First-principles data

* rhombohedral Bi$_2$Te$_2$S in R-3m, no. 166, nanosheet, 1-layer: PBE+D3(BJ) cleavage energy 0.42 J m-2
* tetragonal RuCuAl$_4$(100) surface in I422, no. 97, 6.0 Å thick film: PBE mean nearest-neighbour distance 2.514 Å, height difference between the highest and lowest nuclei in the film 4.737 Å, closest atom–atom distance 2.495 Å
* trigonal CrHf$_2$CN$_2$ in P3m1, no. 156, neutral Cr-on-Hf antisite defect (Cr$_{\mathrm{Hf}}$) (next to 3 C and 3 N), 24 atoms per supercell, pure elements as reference: BLYP (remark: doubtful: it includes the strain energy of another functional's geometry) defect formation enthalpy ΔH$_f$ 2.48 eV
* RuCo2NiSi8 in Cmmm: vdW-DF-cx density of electronic states g(E) within roughly 0.4 eV on either side of the Fermi level 0.334 states/eV per atom
* hexagonal niobium diselenide in P6$_3$/mmc, no. 194, nanosheet, 1-layer: PBE+D3(BJ) cleavage energy 0.56 J m-2
* AlN in Fm-3m, C substituting for N, 1 in 16: PBEsol lattice parameter a 4.063 Å, ⟨d⟩ from the doped site to its 6 NNs 2.030 Å, per-atom volume change ΔV/V$_0$ 1.062 %
* orthorhombic tantala(110) surface in Cmmm, no. 65, 11.1 Å thick film: PBE surface energy 0.58 J m-2
* Hf2SSe2Te in P3m1, neutral Se-on-S antisite, 24-atom cell: PBE+D3(BJ) density of electronic states g(E) within roughly 0.4 eV on either side of the Fermi level 0.466 states/eV per atom